Computed values

one Cl atom on free-standing 1H-MoS$_2$ monolayer containing one O_S substitution in the upper S sublayer
functional: HSE06-D3(BJ) on r2SCAN+rVV10 geometries
remark: r2SCAN+rVV10 missed the one such barrier measured; bonds of the sheet break open; new bonds form within the sheet; the atom probably desorbs more easily than it passes; partly strain, at r2SCAN+rVV10's lattice constant
ΔE‡ for passage from above, landing-site reference: 6.79 eV
translocation barrier from the lower-side landing site: 6.79 eV

amorphous In-Ga-Zn oxide (In:Ga:Zn = 3:2:1), O atom (bonded to 3 In and 1 Zn at 1.99 to 2.20 Å), defect-free, quenched sample 5
functional: HSE06 on r2SCAN geometries
remark: such values missed their lab check; a learned potential made the glass
C_Q (e²qQ/h) of ¹⁷O: -1.94 MHz

Ge(100) (2×1) dimer surface, one OH and one H per dimer, OH on the same-side atom of successive dimers, reaction O-H* + AlMe2(OiPr) → O-AlMe(OiPr)* + CH4 (first ligand exchange), surface cell area 1.28 nm²
functional: rev-vdW-DF2//r2SCAN+rVV10
remark: r2SCAN+rVV10 missed its lab check on barriers
surface reaction barrier from the adsorbed reactant, E$_{act}$: 0.91 eV
transition state energy with respect to the isolated reactants: -0.82 eV
reverse barrier from the adsorbed products: 1.25 eV

OH-terminated m-ZrO$_2$($\bar{1}$11) (4.5 bridging OH nm⁻²), N atom (bonded to 2 C and Si) of intact adsorbed SiH3(NiPr2), coverage = 0.75/nm2
functional: r2SCAN+rVV10
remark: a bond of the surface opens
shortest N–C bond: 1.47 angstrom
longest N–C bond: 1.48 angstrom
N-Si bond distance: 1.78 angstrom
z − z(top heavy atom of the adsorbate-free surface): 1.7 angstrom

the reaction Ni(CH3N(CH3)CH2CHN(CH3)CH3)* → Ni* + CH3N(CH3)CH2CHN(CH3)CH3* on Ni/Si-terminated NiSi(010) (axes b < a < c)
functional: harmonic transition-state theory on optB88-vdW//rev-vdW-DF2
remark: the same calculation in rev-vdW-DF2 missed its lab check on barriers
base-10 logarithm of the forward reaction rate constant in s⁻¹ at 200 °C: 5.7
base-10 logarithm of the forward reaction rate constant in s⁻¹ at 300 °C: 7.3
base-10 logarithm of the forward reaction rate constant in s⁻¹ at 400 °C: 8.3
log10 of the reverse rate constant in s⁻¹ at 300 °C, per site at unit coverages: 8.1

gallium(III) antimonide (F$\bar{4}$3m), [100] tensile deformation with full transverse and shear relaxation
functional: r²SCAN
frequency of the softest non-translational phonon mode in a small supercell under 25% tensile strain (negative values denote imaginary modes): 1.24 THz

HCOOH* dissociation to HCOO* + H* on CH$_2$CHCHCH$_2$/Ru(0001) with 2.0 CH$_2$CHCHCH$_2$ species/nm², 1.02 nm² surface supercell
functional: RPBE//rev-vdW-DF2
activation barrier relative to the adsorbed reactant: 0.17 eV
reverse activation barrier from the separately adsorbed products: 1.05 eV
change in apparent activation energy relative to the clean surface, both measured from the gas phase: -0.09 eV

wurtzite GaN with Sr on 12.5% of the cation sites and Sn on 12.5% of the cation sites, stress-free, one quasi-random Ga36Sr6Sn6N48 cell
functional: HSE06 on r2SCAN+rVV10 geometries
remark: this method missed its lab check
calculated energy band gap (counting any defect levels): 1.28 eV

B1 lead monosulfide, Ru incorporated on the Pb sublattice, μ$_i$ = μ$_i$(pure element) for every species
functional: HSE
remark: a hybrid suits this metal reservoir poorly; not checked against measurements
defect formation energy at mid-gap: 1.77 eV
most stable charge state with the Fermi level at midgap: 1 e
charge-state +1 formation energy (E$_F$ at the VB maximum): 1.37 eV
charge-state 0 formation energy (E$_F$ at the VB maximum): 1.86 eV

transgranular (lattice) diffusion of N in fcc Cu
functional: r²SCAN
remark: this method missed its lab check
energy barrier for interstitial N migration: 1.08 eV

reaction Cu(hfac)(vtms)* → Cu(CF3C(O)CC(CF3)O)(vtms)* + H* on Al/Cu-terminated η2-CuAl(001) (axes b < c < a), hfac: hexafluoroacetylacetonate, vtms: vinyltrimethylsilane, SiC5H12
functional: rev-vdW-DF2
remark: the barrier may be too low, as DFT didn't follow the whole path; a much lower path may exist; it probably has a faster way to split
d$_{TS}$(C-H), breaking bond: 1.48 angstrom
ν$_{imag}$ of the transition state (magnitude, slab frozen): 931 cm^-1
net adsorbate charge at the transition state from Bader analysis: -1.99 e
zero-point vibrational energy correction to the forward reaction barrier: -0.18 eV

an extra B atom in amorphous Ru70Ta30, relaxed from the largest voids, mean over sites
functional: r²SCAN
remark: a learned potential made the glass
net atomic charge of B from Bader analysis, saddle point of the easiest hop: -0.22 e
volume of the Bader basin of B at the easiest hop's saddle: 7.9 Å³
atomic magnetic moment of B at the saddle of the minimum-barrier hop: 0 μB
minimum B–neighbour separation at the saddle point of the most facile hop: 2.00 angstrom